Computed values

formula, system, method, remark, net growth per cycle of rhodium at a deposition temperature of 100 °C [atoms/nm²]
"thermal atomic layer deposition of Rh on Rh(111) using [RhCl(CO)2]2, CH3CH2I and H2, pulsed in that order", "doses: 10 Pa for 2 s then 100 Pa for 10 s then 100 Pa for 10 s, with 5 s purges", a mean-field microkinetic model on RPBE//rev-vdW-DF2 (worse than guessing on published processes), "this model missed its lab check; the model has no sink for the precursor's carbon, so any that stays limits growth; self-limited growth", 2.3